Task: estimate the harmonic transition-state theory on RPBE//rev-vdW-DF2 result for the reaction CO2* → CO* + O* on Si-terminated Mo3Si(110) precovered with 17.0 O per nm² (1.35 nm² cell) (remark: the surface itself rearranges; the layer rearranges into a lower form than its reference; an adsorbed state may be short-lived; the layer has a lower arrangement that the search missed; counts from the reactant's rearranged layer; the top may be too high, as its layer is in a higher form than the reactant's; the search may have missed a lower arrangement of the layer; may include a further rebuilding of the surface).
Answer: 200 °C forward rate constant, log10(k/s⁻¹) -10.7, 300 °C forward rate constant, log10(k/s⁻¹) -6.7 and 400 °C forward rate constant, log10(k/s⁻¹) -3.8

Q: What does harmonic transition-state theory on RPBE//rev-vdW-DF2 give for the reaction Rh(acac)(cod)* → Rh(CH3C(O)CHC(CH2)O)(cod)* + H* on Rh(211) precovered with 1.1 acac per nm² (1.78 nm² cell, acac: acetylacetonate, cod: 1,5-cyclooctadiene) (remark: may be too fast, as any rise to the separated fragments isn't counted; the reactant is unbound in this method, so this means little)?
A: The 200 °C forward rate constant, log10(k/s⁻¹) is 8.3, the 300 °C forward rate constant, log10(k/s⁻¹) is 9.1 and the 400 °C forward rate constant, log10(k/s⁻¹) is 9.6.

Task: estimate the harmonic transition-state theory on rev-vdW-DF2 result for the reaction Ni(acac)2* → Ni(CH3C(O)CC(CH3)O)(acac)* + H* on Al/Ni-terminated NiAl(110) precovered with 4.9 C2H5 per nm² (1.64 nm² cell, acac: acetylacetonate) (remark: this method missed its lab check on clean surfaces' barriers; may be too fast, as any rise to the separated fragments isn't counted).
Answer: 200 °C forward rate constant, log10(k/s⁻¹) -10.5, 300 °C forward rate constant, log10(k/s⁻¹) -6.9, 400 °C forward rate constant, log10(k/s⁻¹) -4.3 and log10(s$_r$) at 300 °C, with s$_r$ the reactive sticking coefficient without blocking by the layer -18.8

Task: estimate the harmonic transition-state theory on RPBE//rev-vdW-DF2 result for C$_2$H$_4$* → CH$_2$CH* + H* on the Al-terminated D0₂₃ ZrAl$_3$(110) surface.
Answer: 200 °C forward rate constant, log10(k/s⁻¹) 0.2, 300 °C forward rate constant, log10(k/s⁻¹) 2.5, 400 °C forward rate constant, log10(k/s⁻¹) 4.0, lg(k$_{rev}$/s⁻¹) at 300 °C, site-normalised, unit coverages 4.3 and log10 of the probability of reaction per surface impingement from the gas at 300 °C -9.7

Task: estimate the harmonic transition-state theory on optB88-vdW//rev-vdW-DF2 result for the loss of one H atom from adsorbed CCHNH to the Co/Si-terminated CoSi$_2$(110) surface, leaving CCHN* and H* (remark: the same calculation in rev-vdW-DF2 missed its lab check on barriers).
Answer: 200 °C forward rate constant, log10(k/s⁻¹) 1.8, 300 °C forward rate constant, log10(k/s⁻¹) 3.9, 400 °C forward rate constant, log10(k/s⁻¹) 5.3 and lg(k$_{rev}$/s⁻¹) at 300 °C, site-normalised, unit coverages 4.4

Task: estimate the harmonic transition-state theory on optB88-vdW//rev-vdW-DF2 result for the bond-breaking step H$_2$O* → OH* + H* on fluorine-precovered ruthenium (0001), 11.8 F nm⁻² (supercell area of 1.02 nm²) (remark: the same calculation in rev-vdW-DF2 missed its lab check on clean surfaces' barriers; the barrier may be too high, as the path starts above the reactants' lowest state).
Answer: 200 °C forward rate constant, log10(k/s⁻¹) -10.4, 300 °C forward rate constant, log10(k/s⁻¹) -6.3, 400 °C forward rate constant, log10(k/s⁻¹) -3.3, lg(k$_{rev}$/s⁻¹) at 300 °C, site-normalised, unit coverages 7.4 and log10(s$_r$) at 300 °C, with s$_r$ the reactive sticking coefficient without blocking by the layer -10.6

Task: estimate the harmonic transition-state theory on optB88-vdW//rev-vdW-DF2 result for Rh(CH$_2$CHCH$_2$)(CO)$_2$* → Rh(CO)$_2$* + CH$_2$CHCH$_2$* on CH$_2$CHCH$_2$-precovered (2.0 nm⁻²) Al/Rh-terminated RhAl(110) (supercell area of 1.01 nm²) (remark: the same calculation in rev-vdW-DF2 missed its lab check on clean surfaces' barriers; the saddle has no imaginary mode on a rigid slab; the saddle is mainly another motion than the bond's breaking; may be too fast, as any rise to the separated fragments isn't counted).
Answer: 200 °C forward rate constant, log10(k/s⁻¹) 6.2, 300 °C forward rate constant, log10(k/s⁻¹) 7.4, 400 °C forward rate constant, log10(k/s⁻¹) 8.3 and log10(s$_r$) at 300 °C, with s$_r$ the reactive sticking coefficient without blocking by the layer 0.0

Task: estimate the harmonic transition-state theory on optB88-vdW//rev-vdW-DF2 result for the bond-breaking step CH$_3$CH$_2$I* → C$_2$H$_5$* + I* on chlorine-precovered iridium (111), 7.8 Cl nm⁻² (supercell area of 1.03 nm²) (remark: the same calculation in rev-vdW-DF2 missed its lab check on clean surfaces' barriers; the barrier may be too high, as the path starts above the reactants' lowest state; the layer rearranges into a higher form than its reference, and a lower one may exist; the search may have missed a lower arrangement of the layer; a lower path, on which other bonds change too, may exist).
Answer: 200 °C forward rate constant, log10(k/s⁻¹) -4.4, 300 °C forward rate constant, log10(k/s⁻¹) -1.3, 400 °C forward rate constant, log10(k/s⁻¹) 0.8 and log10(s$_r$) at 300 °C, with s$_r$ the reactive sticking coefficient without blocking by the layer -13.9

Task: estimate the harmonic transition-state theory on rev-vdW-DF2 result for the reaction Mo(acac)3* + O* → Mo(acac)2* + CH3C(O)2CHC(CH3)O* on Mo(110) precovered with 6.8 O per nm² (1.75 nm² cell, acac: acetylacetonate) (remark: this method missed its lab check on clean surfaces' barriers; a lower path, on which other bonds change too, may exist; may be too fast, as any rise to the separated fragments isn't counted).
Answer: log₁₀(k$_1$/s⁻¹), forward step, per site with θ = 1 for each adsorbed reactant, T = 200 °C -6.8, log₁₀(k$_1$/s⁻¹), forward step, per site with θ = 1 for each adsorbed reactant, T = 300 °C -3.3 and log₁₀(k$_1$/s⁻¹), forward step, per site with θ = 1 for each adsorbed reactant, T = 400 °C -0.9

Task: estimate the harmonic transition-state theory on rev-vdW-DF2 result for the reaction Ni(iPr-dad)2* → Ni(iPr-dad)* + iPr-dad* on Ni/Si-terminated NiSi(111) precovered with 2.6 Si per nm² (1.54 nm² cell, iPr-dad: 1,4-diisopropyl-1,4-diazabutadiene) (remark: this method missed its lab check on clean surfaces' barriers; the saddle has no imaginary mode on a rigid slab; the surface itself rearranges; DFT didn't follow the whole path; may be too fast, as any rise to the separated fragments isn't counted).
Answer: 200 °C forward rate constant, log10(k/s⁻¹) 6.8, 300 °C forward rate constant, log10(k/s⁻¹) 7.8, 400 °C forward rate constant, log10(k/s⁻¹) 8.5 and log10 of the probability of reaction per surface impingement from the gas at 300 °C 0.0

Q: What does harmonic transition-state theory on RPBE//rev-vdW-DF2 give for Cl transfer from adsorbed Al(CH$_3$CH(CH$_2$)CH$_3$)2Cl to the Al-terminated Ni$_2$Al$_3$(10$\bar{1}$1) surface to leave adsorbed Al(CH$_3$CH(CH$_2$)CH$_3$)2?
A: The 200 °C forward rate constant, log10(k/s⁻¹) is 10.6, the 300 °C forward rate constant, log10(k/s⁻¹) is 11.0, the 400 °C forward rate constant, log10(k/s⁻¹) is 11.2, the lg(k$_{rev}$/s⁻¹) at 300 °C, site-normalised, unit coverages is 8.0 and the log10 of the probability of reaction per surface impingement from the gas at 300 °C is -3.3.

Q: What does harmonic transition-state theory on RPBE//rev-vdW-DF2 give for the reaction CH2NH2* → CH2* + NH2* on Pt(111)?
A: The 200 °C forward rate constant, log10(k/s⁻¹) is -4.0, the 300 °C forward rate constant, log10(k/s⁻¹) is -0.7, the 400 °C forward rate constant, log10(k/s⁻¹) is 1.6 and the lg(k$_{rev}$/s⁻¹) at 300 °C, site-normalised, unit coverages is 4.3.

Q: What does harmonic transition-state theory on RPBE//rev-vdW-DF2 give for the reaction CO* → C* + O* on Ru/Si-terminated CsCl-type RuSi(110) precovered with 6.2 CO per nm² (0.97 nm² cell) (remark: the surface itself rearranges)?
A: The 200 °C forward rate constant, log10(k/s⁻¹) is -14.5, the 300 °C forward rate constant, log10(k/s⁻¹) is -9.8, the 400 °C forward rate constant, log10(k/s⁻¹) is -6.5, the lg(k$_{rev}$/s⁻¹) at 300 °C, site-normalised, unit coverages is -2.5 and the log10(s$_r$) at 300 °C, with s$_r$ the reactive sticking coefficient without blocking by the layer is -19.7.

Q: What does harmonic transition-state theory on RPBE//rev-vdW-DF2 give for the loss of one N atom from adsorbed HCN to the Al/Ru-terminated RuAl(110) surface, leaving CH* and N*?
A: The 200 °C forward rate constant, log10(k/s⁻¹) is -1.9, the 300 °C forward rate constant, log10(k/s⁻¹) is 0.8, the 400 °C forward rate constant, log10(k/s⁻¹) is 2.6, the lg(k$_{rev}$/s⁻¹) at 300 °C, site-normalised, unit coverages is -3.4 and the log10 of the probability of reaction per surface impingement from the gas at 300 °C is -3.8.

Q: What does harmonic transition-state theory on r2SCAN+rVV10//rev-vdW-DF2 give for the elementary step NH$_3$* + I* → NH$_2$* + HI* on W(110) (remark: the same calculation in rev-vdW-DF2 missed its lab check on barriers; a lower path, on which other bonds change too, may exist)?
A: The log₁₀(k$_1$/s⁻¹), forward step, per site with θ = 1 for each adsorbed reactant, T = 200 °C is -9.9, the log₁₀(k$_1$/s⁻¹), forward step, per site with θ = 1 for each adsorbed reactant, T = 300 °C is -6.0, the log₁₀(k$_1$/s⁻¹), forward step, per site with θ = 1 for each adsorbed reactant, T = 400 °C is -3.2 and the lg(k$_{rev}$/s⁻¹) at 300 °C, site-normalised, unit coverages is 7.8.

Task: estimate the harmonic transition-state theory on optB88-vdW//rev-vdW-DF2 result for SiHCl$_3$(ads) → SiCl$_3$(ads) + H(ads) over EtCp-precovered (1.9 per nm²) Co/Si-terminated CoSi(100) (supercell area of 1.56 nm²) (remark: the same calculation in rev-vdW-DF2 missed its lab check on clean surfaces' barriers; it may split as it lands; may be too fast, as any rise to the separated fragments isn't counted).
Answer: 200 °C forward rate constant, log10(k/s⁻¹) 7.6, 300 °C forward rate constant, log10(k/s⁻¹) 8.5 and 400 °C forward rate constant, log10(k/s⁻¹) 9.1

Q: What does harmonic transition-state theory on r2SCAN+rVV10//rev-vdW-DF2 give for the reaction Al(C2H5)3* → Al(C2H5)2* + C2H5* on Al-terminated γ-TiAl(110) precovered with 8.8 CH3 per nm² (supercell area of 1.37 nm²) (remark: the same calculation in rev-vdW-DF2 missed its lab check on clean surfaces' barriers; the surface itself rearranges; the layer has a lower arrangement that the search missed; the search may have missed a lower arrangement of the layer; may include a further rebuilding of the surface; the layer is metastable; the slab's lower magnetic state isn't used; may be too fast, as any rise to the separated fragments isn't counted)?
A: The 200 °C forward rate constant, log10(k/s⁻¹) is -3.9, the 300 °C forward rate constant, log10(k/s⁻¹) is -1.4 and the 400 °C forward rate constant, log10(k/s⁻¹) is 0.3.

Task: estimate the harmonic transition-state theory on r2SCAN+rVV10//rev-vdW-DF2 result for the reaction cyclo[C(CH3)(NCH3)N(CH3)Si]* → SiC(CH3)(NCH3)2* on Co(0001) (remark: the same calculation in rev-vdW-DF2 missed its lab check on barriers; an earlier saddle may be higher; only an estimate, as no saddle converged).
Answer: 200 °C forward rate constant, log10(k/s⁻¹) 7.2, 300 °C forward rate constant, log10(k/s⁻¹) 8.1, 400 °C forward rate constant, log10(k/s⁻¹) 8.8 and log10(k_−1/s⁻¹), reverse step, T = 300 °C 10.9

Q: What does harmonic transition-state theory on rev-vdW-DF2 give for the reaction Al(C2H5)I2* → Al(C2H5)I* + I* on Al/Cu-terminated η2-CuAl(001) (axes b < c < a) (remark: this method missed its lab check on barriers)?
A: The 200 °C forward rate constant, log10(k/s⁻¹) is 9.6, the 300 °C forward rate constant, log10(k/s⁻¹) is 10.1, the 400 °C forward rate constant, log10(k/s⁻¹) is 10.4, the lg(k$_{rev}$/s⁻¹) at 300 °C, site-normalised, unit coverages is 10.4 and the log10 of the probability of reaction per surface impingement from the gas at 300 °C is 0.0.

Task: estimate the harmonic transition-state theory on RPBE//rev-vdW-DF2 result for CH$_3$CHCH$_2$* → CH$_3$CHCH* + H* on Al/Cu-terminated θ-CuAl$_2$(101) (remark: the reactant is unbound in this method, so this means little).
Answer: 200 °C forward rate constant, log10(k/s⁻¹) 3.1, 300 °C forward rate constant, log10(k/s⁻¹) 4.9 and 400 °C forward rate constant, log10(k/s⁻¹) 6.1

Q: What does harmonic transition-state theory on RPBE//rev-vdW-DF2 give for the splitting of adsorbed SiH$_2$Br$_2$ into adsorbed SiH$_2$Br and one bromine adatom on the silicon-terminated (210) face of HfSi (axis lengths b < c < a) (remark: it probably has a faster way to split)?
A: The 200 °C forward rate constant, log10(k/s⁻¹) is 11.2, the 300 °C forward rate constant, log10(k/s⁻¹) is 11.4, the 400 °C forward rate constant, log10(k/s⁻¹) is 11.5, the lg(k$_{rev}$/s⁻¹) at 300 °C, site-normalised, unit coverages is 5.6 and the log10 of the probability of reaction per surface impingement from the gas at 300 °C is 0.0.

Task: estimate the harmonic transition-state theory on optB88-vdW//rev-vdW-DF2 result for the reaction SiH3Cl* → SiH2Cl* + H* on Si-terminated C54-TiSi2(111) precovered with 3.7 N(CH3)2 per nm² (1.36 nm² cell) (remark: the same calculation in rev-vdW-DF2 missed its lab check on clean surfaces' barriers; an adsorbed state may be short-lived; it may split as it lands; no saddle, as the path falls straight to the products).
Answer: 200 °C forward rate constant, log10(k/s⁻¹) 8.6, 300 °C forward rate constant, log10(k/s⁻¹) 8.9 and 400 °C forward rate constant, log10(k/s⁻¹) 9.1

Q: What does harmonic transition-state theory on optB88-vdW//rev-vdW-DF2 give for the loss of one H atom from adsorbed HfH(NH)F to the Hf/N-terminated HfN(100) surface, leaving Hf(NH)F* and H* (remark: the same calculation in rev-vdW-DF2 missed its lab check on barriers)?
A: The 200 °C forward rate constant, log10(k/s⁻¹) is 4.6, the 300 °C forward rate constant, log10(k/s⁻¹) is 6.0, the 400 °C forward rate constant, log10(k/s⁻¹) is 7.0 and the lg(k$_{rev}$/s⁻¹) at 300 °C, site-normalised, unit coverages is 9.0.

Task: estimate the harmonic transition-state theory on r2SCAN+rVV10//rev-vdW-DF2 result for Ta(CH$_3$)$_3$Cl$_2$* → Ta(CH$_2$)(CH$_3$)$_2$Cl$_2$* + H* on TaSi$_2$(10$\bar{1}$2), Si-terminated, 6.5 CH$_3$ nm⁻² precoverage (supercell area of 1.53 nm²) (remark: the same calculation in rev-vdW-DF2 missed its lab check on clean surfaces' barriers; the surface itself rearranges; the layer rearranges into a higher form than its reference, and a lower one may exist; a lower path, on which other bonds change too, may exist; may be too fast, as any rise to the separated fragments isn't counted).
Answer: 200 °C forward rate constant, log10(k/s⁻¹) -9.5, 300 °C forward rate constant, log10(k/s⁻¹) -6.4, 400 °C forward rate constant, log10(k/s⁻¹) -4.3 and log10(s$_r$) at 300 °C, with s$_r$ the reactive sticking coefficient without blocking by the layer -19.0